First-principles data

formula	symmetry	system	theory	remark	formation energy ΔE_f with the Fermi level at the center of the bandgap [eV]
rock-salt MgS	Fm-3m	interstitial Mg, in the growth that favours it most	r²SCAN with HSE06 band edges	further charges may be stable	2.05
RbKS	Pnma	K on Rb's site, in the growth that favours it most	r²SCAN+rVV10 with HSE06 band edges	-	0.02
BiCdS2Br	C2/m, #12	N_S defect, 4i site at (0.08, 0, 0.76), under the growth conditions most favorable for the defect	r²SCAN with HSE06 band edges	further charges may be stable	2.73
2H β-CuSCN	-	P_S defect, assuming phase equilibrium with the bulk decomposition products	r²SCAN with HSE06 band edges	-	1.05
Hg2GeO4	Fddd	interstitial O, in equilibrium with the phases into which the crystal would decompose	r²SCAN+rVV10 with HSE06 band edges	further charges may be stable	2.62
Mg2BrCl3	R-3m, #166	Se_Br defect, under the most favorable growth conditions for the defect	r²SCAN+rVV10 with HSE06 band edges	further charges may be stable	0.98
4H-SiC	-	Mo_C defect, 2b site at fractional coordinates 1/3, 2/3, 0.44, optimal growth conditions for forming this defect	r²SCAN with HSE06 band edges	further charges may be stable	8.44
Ba2SeS	R-3m, #166	F_S defect, under the most favorable growth conditions for the defect	r²SCAN+rVV10 with HSE06 band edges	further charges may be stable	-0.41